First-principles data

Calculations on BeAg2SnTe3S in P1 with rMGGAC yield an onset of strong absorption (10 per μm) of 1.980 eV, a reflectance at 589 nm of 34.24 %, a refractive index at 589 nm of 3.559, an extinction coefficient at 589 nm of 0.929, a refractive index at 193 nm of 1.897 and an extinction coefficient at 193 nm of 1.961.
Calculations on monoclinic MoIrNi intermetallic in P21/m ((001)-plane biaxial strain: -1.5%) with SevenNet-l3i5 (machine-learned potential) (remark: doubtful: it relaxed to a cell whose proportions differ from the given one's by over 8%) yield an energy relative to the unstrained cell of 2.548 meV/atom and a mean in-plane stress, positive in tension of -2.037 GPa.
Calculations on trigonal Mo4IrRhAl6 intermetallic in P-3m1 with PET-OMAD-S (machine-learned potential) yield an elastic constant C44 of 110.7 GPa, a Poisson's ratio (Hill average) of 0.238, a longitudinal speed of sound in a polycrystal of 6.709 km/s, a transverse speed of sound in a polycrystal of 3.936 km/s and an elastic Debye temperature of 534.8 K.
Calculations on orthorhombic cobalt palladium germanide (Co5PdGe3) in Amm2 with PBEsol+SOC yield a net magnetic moment of 0.46 μB per atom.
With DFT (PBEsol), we obtain for Ni3AuIn2 in P6/mmm an elastic constant C33 of 221.9 GPa, an elastic constant C44 of 39.33 GPa, a Poisson's ratio (Hill average) of 0.338, a longitudinal speed of sound in a polycrystal of 4.338 km/s, a transverse speed of sound in a polycrystal of 2.144 km/s and an elastic Debye temperature of 281.9 K.
Calculations on trigonal NaLi2LaBi2 intermetallic in P-3m1 with WC yield a calculated smallest direct gap of 0.833 eV.
Calculations on trigonal Fe7Co2 intermetallic in P-3m1 with DFT-LDA yield a volume of 10.6 Å³ per atom.
Calculations on trigonal Nb3S5Se3Sn in P3m1 (external pressure of 1.5 GPa) with TASK yield a density of states within about 0.4 eV of the Fermi level of 0.456 states/eV per atom.
Calculations on YMnNi4 in F-43m with DFT (PBEsol) yield a volume of 13.3 Å³ per atom.
Calculations on simple cubic elemental silicon with DFT-LDA yield a density of states within about 0.2 eV of the Fermi level of 0.426 states/eV per atom and a mean Fermi velocity of 13.22 10⁵ m/s.
Calculations on tetragonal MnNi14Sn intermetallic in P4/mmm with DFT (r2SCAN) yield a calculated band gap of 0.00 eV.
With MS-PBEl, we obtain for Sr2MgGa2As4 in C2/m a calculated band gap of 0.00 eV.